We ran r2SCAN on a (100) slab of cubic RhCoP (F-43m) (no spin) and found that its surface energy σ is 2.14 J/m^2. When a (101) slab of monoclinic Lu3Pb2Li3Te8 (P2/m) is calculated with r2SCAN+rVV10, the surface energy σ is 0.34 J/m^2. When the (10-1) surface of patronite VS4 (C2/c) is calculated with r2SCAN+rVV10, the surface energy σ is 0.18 J/m^2. We ran r2SCAN on a (107) slab of orthorhombic WTi2B4 (Imm2) and found that its surface energy σ is 3.60 J/m^2. When a (001) slab of alpha-PbO2-type GeO2 is calculated with r2SCAN, the surface energy σ is 1.53 J/m^2. When a (21-30) slab of hexagonal SnGaNaP2 (P6_3mc) is calculated with r2SCAN, the surface energy σ is 0.82 J/m^2. When a (13-1) slab of monoclinic AlGa2OsTcGe (C2) is calculated with r2SCAN (remark: may be polar), the surface energy σ is 1.84 J/m^2. We ran r2SCAN+rVV10 on a (001) slab of tetragonal ZnSiAs2 (P-4m2) (remark: may be polar) and found that its surface energy σ is 1.76 J/m^2.